According to r2SCAN, a Ga atom (bonded to 4 O; 3.18 Å from the defect) at interstitial H (charge -1; as H on metal; nearest metals Ga at 1.7 Å, Zn at 1.8 Å, Ga at 2.9 Å, Zn at 2.9 Å and Ga at 3.2 Å) in amorphous InGaZnO₄ (a-InGaZnO₄) (remark: such values missed their lab check; a learned potential made the glass; usually not the lowest form at this charge) has a ⁷¹Ga quadrupole coupling constant (C_Q) of -10.2 MHz and an electric-field-gradient (EFG) asymmetry η of 0.44.

At the LAK on r²SCAN geometries level, a Ga atom (with a share of the trapped electrons; neighbours O at 1.85, 1.87 and 1.97 Å; nearest metal Ga at 2.97 Å; 1.62 Å from the defect) at an O vacancy (charge 0; the missing O was bonded to 2 In and 1 Ga; nearest metals Ga at 1.6 Å, In at 2.0 Å, In at 2.2 Å, Ga at 3.0 Å and In at 3.5 Å) in a-InGaO (In:Ga = 3:1) (remark: such values missed their lab check; a learned potential made the glass) shows a ⁷¹Ga quadrupole coupling constant (C_Q) of 15.9 MHz and an electric-field-gradient (EFG) asymmetry η of 0.46.

At the HSE06 on r²SCAN geometries level, a Ga atom (bonded to 4 O; 3.83 Å from the defect) at an O vacancy (charge +2; the missing O was bonded to 3 Ga; nearest metals Ga at 2.2 Å, Ga at 2.2 Å, Ga at 2.8 Å, Ga at 3.3 Å and Zn at 3.4 Å) in a-GaZnO (Ga:Zn = 2:1) (remark: such values missed their lab check; a learned potential made the glass; includes a lasting rearrangement of the glass) shows a ⁷¹Ga quadrupole coupling constant (C_Q) of -10.8 MHz.

According to HSE06 on r²SCAN geometries, a Ga atom (neighbours O at 1.87, 1.88 and 1.92 Å; H at 1.59 Å; nearest metal Zn at 2.85 Å; 1.59 Å from the defect) at an O vacancy holding two H (charge +2; as one H on metal and a hydroxyl; the missing O was bonded to 1 Ga and 3 Zn; nearest metals Ga at 1.7 Å, Zn at 2.1 Å, Zn at 2.2 Å, Zn at 2.7 Å and Ga at 3.0 Å) in amorphous phase of In-Ga-Zn-O with 1:3:2 cation stoichiometry (remark: such values missed their lab check; a learned potential made the glass; includes a lasting rearrangement of the glass) has a ⁷¹Ga quadrupole coupling constant (C_Q) of -10.5 MHz and an electric-field-gradient (EFG) asymmetry η of 0.65.

According to HSE06 on r²SCAN geometries, a Ga atom (bonded to 5 O; 3.18 Å from the defect) at interstitial H (charge +1; as a hydroxyl; nearest metals Ga at 2.4 Å, In at 2.6 Å, In at 2.6 Å, In at 2.9 Å and Ga at 3.2 Å) in amorphous phase of In-Ga-Zn-O with 4:1:1 cation stoichiometry (remark: such values missed their lab check; a learned potential made the glass) has a ⁷¹Ga quadrupole coupling constant (C_Q) of -10.8 MHz.

At the LAK on r²SCAN geometries level, a Ga atom (bonded to 4 O; 2.54 Å from the defect) at interstitial H (charge -1; as H on metal; nearest metals In at 1.8 Å, In at 2.1 Å, Zn at 2.5 Å, Ga at 2.5 Å and Zn at 3.2 Å) in amorphous phase of In-Ga-Zn-O with 4:2:3 cation stoichiometry (remark: such values missed their lab check; a learned potential made the glass; usually not the lowest form at this charge) shows a ⁷¹Ga quadrupole coupling constant (C_Q) of 24.3 MHz.

According to HSE06 on r²SCAN geometries, a Ga atom (bonded to 4 O; 3.54 Å from the defect) at an O vacancy (charge 0; the missing O was bonded to 2 In and 1 Ga; nearest metals In at 1.8 Å, In at 2.3 Å, Ga at 3.0 Å, Ga at 3.1 Å and Ga at 3.3 Å) in a-InGaO (In:Ga = 1:1) (remark: such values missed their lab check; a learned potential made the glass) has a ⁷¹Ga quadrupole coupling constant (C_Q) of -18.5 MHz.

At the r2SCAN level, a Ga atom (bonded to 4 O at 1.80 to 1.86 Å) in amorphous phase of In-Ga-Zn-O with 5:1:3 cation stoichiometry (no defects, quench #2) (remark: such values missed their lab check; a learned potential made the glass) shows a ⁷¹Ga quadrupole coupling constant (C_Q) of 12.8 MHz and an electric-field-gradient (EFG) asymmetry η of 0.04.